Calculated properties

crystal  symmetry  system  functional  remark  result
gaseous Zn(OH)(Me-amd)  -  name: (N,N'-dimethylacetamidinato)(hydroxo)zinc  binary-encounter-Bethe (BEB) theory on G0W0 levels//ωB97X-D3(BJ)  not checked against measurements  energy of the electron-impact ionisation cross-section maximum 86 eV
alpha-aluminum(III) oxide  -  Ir at the Al position, charge-neutral  PBEsol (partly with r2SCAN force constants) + T-matrix  not checked against measurements  lowest resonant phonon-scattering frequency, sharp or broad, from the scattering phase shifts 4.5 THz
ferroelectric orthorhombic hafnium(IV) oxide  -  Sr at the Hf position neighboring Sr at the Hf position, most stable geometry for each charge state  HSE06  the supercell may bias an open shell's anisotropy; not checked against measurements  ∂E^f/∂ε_biax, (001) plane, tensile ε > 0, q = -1, EF = VBM -458 meV/%; rate of change of formation energy with axial tensile strain, stress applied along [100] only, charge -1, electron chemical potential at the valence band maximum -103 meV/%
pristine C54 TiSi2(001)  -  N atom (bonded to 2 C, and to Ti of the surface; one of 2 alike) of intact adsorbed Sn(NMe2)4, coverage = 0.64/nm2  PBEsol ΔSCF on r2SCAN+rVV10 geometries  its lab check passed, but had no case like this; the thin slab distorts; the surface is metastable, as it has a lower form; partly dissociated, with a bond stretched by over 18%; at best metastable, as a reacted form is lower  N 1s core-level binding energy (CLBE, Fermi-level reference, aligned to one measured peak) 398.14 eV
vacant Si site near the boundary between HfO2 and a Si(001) substrate  -  in Si, 1.7 Å from interface 1 (upper Si(001) face in contact with HfO2), site coordinated by 4 Si  HSE06  one site in one model; one charge is only metastable; the defect moves or rebonds away from this site; includes a wider rearrangement of the stack; the carrier is trapped on other atoms nearby; this method missed its lab check; includes rebonding  energy gained by relaxing the defect in charge state -1 from the geometry of charge state -2 0.47 eV; configuration coordinate displacement ΔQ for the -1/-2 transition 22.2 amu^½ Å
amorphous indium gallium zinc oxide with an atomic ratio of In:Ga:Zn = 2:1:3  -  O atom (of a hydroxyl; neighbours Ga at 2.00 Å (which has 5 O), Zn at 2.04 Å (4 O), In at 2.35 Å (6 O); H at 0.974 Å; 0.97 Å from the defect) at interstitial H (charge +1; as a hydroxyl; nearest metals Ga at 2.4 Å, In at 2.5 Å, Zn at 2.6 Å, Zn at 2.7 Å and In at 3.2 Å), spectrum broadened by 1 eV, photon energies calibrated using the experimental ZnO peak  r2SCAN with a full core hole  not checked against measurements; a learned potential made the glass; includes a lasting rearrangement of the glass  O K-edge absorption cross section at the 1st of 3 peaks 1.19 Mb; oxygen K-edge photoabsorption cross section at peak 2 of 3 0.86 Mb; σ_peak (O K-edge XAS, peak 3 of 3) 0.77 Mb
pristine Ge(100) in the p(2×2) asymmetric-dimer structure  -  one impact of a neutral 25 eV Ar atom, at normal incidence, aiming point 0.1 Å from the highest Ge atom, line of incidence 0.10 Å from surface Ge and 1.87 Å from Ge at a depth of 1.6 Å, substrate at 0 K, depths relative to the highest substrate atom, positive into the substrate  r2SCAN molecular dynamics  one trajectory, not a mean  projectile nearest-neighbour distance after 1.2 fs 3.87 angstrom; projectile nearest-neighbour distance after 7.1 fs 3.22 angstrom; projectile nearest-neighbour distance after 13.1 fs 2.58 angstrom; projectile nearest-neighbour distance after 19.2 fs 1.95 angstrom; projectile nearest-neighbour distance after 26.6 fs 1.49 angstrom; projectile nearest-neighbour distance after 31.3 fs 1.67 angstrom
Nb adatom on Rh(111)  -  without surface reaction  PBEsol  the same calculation in r2SCAN+rVV10 missed its lab check; the program warned about an electronic state  single-atom adsorption strength relative to the gas-phase atom (higher = more strongly bound) 7.67 eV
Ru(C6H6)(tmm) adsorbed on Ru(0001) precovered with 3.1 tmm per nm²  -  1.59 nm² cell, tmm: trimethylenemethane  rev-vdW-DF2  -  longest Ru-C bond length in the adsorbate 2.25 angstrom; longest C-C bond length in the adsorbate 1.44 angstrom
GaF3 (01-12) facet at its site of sixfold coordination  -  reaction Ga* + 3 F* + SiBr4(g) → Ga vacancy + GaF2Br(g) + SiFBr3(g) at a top Ga atom (originally bonded to 6 F), 2.01 nm² supercell  r2SCAN+rVV10  this method missed its lab check on which materials etch  overall reaction energy, normalised to the number of atoms removed 3.55 eV
Co monomer on Cu(111) with a quarter of the first-layer atoms replaced by Cr  -  -  transition-state theory on PBEsol  not checked against measurements; the program warned about an electronic state; functionals disagree on its spin; the added element's arrangement is assumed  adatom hop rate per path along the easy diffusion direction at 25 °C 3.4e+08 s⁻¹; adatom hop rate per path along the easy diffusion direction at 100 °C 1.8e+09 s⁻¹; adatom hop rate per path along the easy diffusion direction at 250 °C 1.2e+10 s⁻¹; adatom hop rate per path along the easy diffusion direction at 400 °C 3.3e+10 s⁻¹
LuSi (lutetium monosilicide)  Cmcm, orthorhombic  O in an interstitial position neighboring a vacant Lu site  r2SCAN  not checked against measurements; probably only metastable against splitting into two defects  E_f − E_f,min for O sites, Lu-rich limit bounded by zero native defect formation energy 5.54 eV; E_f − E_f,min for O sites, Si-rich limit bounded by zero native defect formation energy 0.93 eV; ΔEf relative to the most stable O site (midpoint chemical potentials) 2.71 eV
zinc blende Ge0.5Si0.5  F-43m, cubic  W at the Ge position, ordered approximant, net defect charge -2 e, 1×10²⁶ defects/m³, e-ph scattering omitted  HSE06 (partly with r2SCAN force constants) + T-matrix and Boltzmann transport  the same calculation in r2SCAN missed its lab check on dopants that give free carriers; from a small supercell, whose images affect the defect strongly; the real, disordered material conducts heat much less well  mode-averaged phonon-defect scattering rate at ν = 0.5 THz 0.043 ns⁻¹; mode-averaged phonon-defect scattering rate at ν = 1 THz 0.79 ns⁻¹; mode-averaged phonon-defect scattering rate at ν = 1.5 THz 6.0 ns⁻¹; mode-averaged phonon-defect scattering rate at ν = 2 THz 63 ns⁻¹; mode-averaged phonon-defect scattering rate at ν = 3 THz 130 ns⁻¹; mode-averaged phonon-defect scattering rate at ν = 4 THz 72 ns⁻¹
TaCl on the Al-terminated (110) surface of Al3Ta precovered with 2.9 I/nm²  -  supercell area of 1.4 nm²  RPBE//rev-vdW-DF2  the same calculation in rev-vdW-DF2 missed its lab check on clean surfaces; an adsorbed state may be short-lived  E_form (ref. Ta(s), HCl(g), H2(g)) -0.37 eV; adsorption energy penalty vs. the clean surface (positive = weaker binding) -0.15 eV
reaction IrCl* → Ir* + Cl* on Al/Ir-terminated IrAl(110) precovered with 6.8 Al(CH3) per nm²  -  supercell area of 1.02 nm²  RPBE//rev-vdW-DF2  this method puts whole depositions too far uphill; the layer rearranges into a higher form than its reference, and a lower one may exist; an adsorbed state may be short-lived  reaction energy at infinite separation of the adsorbed species 1.99 eV
amorphous oxide of In and Zn in the atomic ratio 1:2  -  O atom (bonded to 4 In; 2.74 Å from the defect) at interstitial H (charge +1; as a hydroxyl; nearest metals In at 2.5 Å, In at 2.5 Å, In at 2.6 Å, In at 2.7 Å and In at 3.5 Å)  HSE06 on r2SCAN geometries  such values missed their lab check; a learned potential made the glass; includes a lasting rearrangement of the glass  ¹⁷O quadrupolar coupling constant C_Q -1.97 MHz
beta-Ga2O3  C2/m  Si on Ga's site next to interstitial O, charge +1, at a 4-fold site of Ga and a 3-fold site of O, Cs symmetry, local vibrational mode: the 2nd highest of 5  r2SCAN  its lab check passed, but had no case like this  harmonic vibrational frequency shift on substituting ³⁰Si for the defect's ²⁸Si -12.1 cm⁻¹; harmonic wavenumber shift Δν on substituting ¹⁸O for ¹⁶O at the defect's oxygen site -2.6 cm⁻¹; Δω_harm (¹⁶O → ¹⁸O at an O site 1.64 Å from the defect Si) -8.8 cm⁻¹
hydroxylated anatase TiO2(001) surface (4.7 terminal OH/nm²)  -  F atom (bonded to Hf) of intact adsorbed HfF4, coverage = 0.78/nm2  PBEsol ΔSCF on r2SCAN+rVV10 geometries  not checked against measurements; the real surface's full reconstruction is left out  F 1s BE shift (reference: F attached to Hf in HfF4 vapor) -2.93 eV
reaction Al(CH3)2Cl* → Al(CH3)Cl* + CH3* on Al-terminated RuAl(100) precovered with 6.5 CH3 per nm²  -  supercell area of 1.07 nm²  harmonic transition-state theory on r2SCAN+rVV10//rev-vdW-DF2  the same calculation in rev-vdW-DF2 missed its lab check on clean surfaces' barriers; an adsorbed state may be short-lived; the saddle has no imaginary mode on a rigid slab; the layer rearranges into a higher form than its reference, and a lower one may exist; may be too fast, as any rise to the separated fragments isn't counted  decadic logarithm of the forward rate coefficient in s⁻¹ at 200 °C -2.7; decadic logarithm of the forward rate coefficient in s⁻¹ at 300 °C -0.5; decadic logarithm of the forward rate coefficient in s⁻¹ at 400 °C 1.1
amorphous SiO2 with a surface fluorine density of 4.1 nm⁻²  -  C atom (bonded to H, 2 C and Hf; one of 8 alike) of intact adsorbed Hf(MeCp)2Me(OMe), coverage = 0.69/nm2  PBEsol ΔSCF on r2SCAN+rVV10 geometries  its lab check passed, but had no case like this; one small patch, and a learned potential made the glass; the surface is metastable, as it has a lower form; partly dissociated, with a bond stretched by over 18%  C 1s binding energy (referenced to the vacuum level of the adsorbate-free surface, calibrated to one measured line) 290.44 eV
reaction Al(acac)Cl2* → Al(acac)Cl* + Cl* on Al/Cu-terminated η2-CuAl(001) (axes b < c < a)  -  acac: acetylacetonate  harmonic transition-state theory on r2SCAN+rVV10//rev-vdW-DF2  the same calculation in rev-vdW-DF2 missed its lab check on barriers; the saddle has no imaginary mode on a rigid slab  decadic logarithm of the forward rate coefficient in s⁻¹ at 200 °C 11.6; decadic logarithm of the forward rate coefficient in s⁻¹ at 300 °C 11.7; decadic logarithm of the forward rate coefficient in s⁻¹ at 400 °C 11.8; log10(k_rev/s⁻¹) at 300 °C, per site at unit coverages 9.0; log10 of the reactive sticking probability at 300 °C 0.0
(001)-oriented polar orthorhombic HfO2 (space group Pca2_1) between short-circuited (110)-oriented tungsten electrodes  -  8 cation planes thick, bcc W strained to fit the film, abrupt single-domain model, polarization counted from cubic fluorite, with 1 O removed for each outermost cation at its top interface, polarized away from the top interface  PBEsol on r2SCAN+rVV10 geometries  not checked against measurements  out-of-plane electric field E_film (negative if opposed to the polarization P) 3.5 MV/cm
W (wolfram)  Im-3m, cubic  ordered alloy with Ge substituting for 1 of 16 W atoms, W15Ge (Pm-3m), neutral cell  r2SCAN  good to about 1 Å³  (V_alloy − V_host) per Ge atom -1.8 Å³
wurtzite beryllium monoxide  -  Li at the Be position, net spin moment: 2 μB for charge +1, 1 μB for charge 0  DD-r2SCAN + one-dimensional multiphonon theory with HSE06 coupling  from an extrapolated curve; such values missed their lab check badly, and real capture can be far faster  hole capture cross section by direct multiphonon emission at 300 K for the defect in charge state 0 1e-15 cm²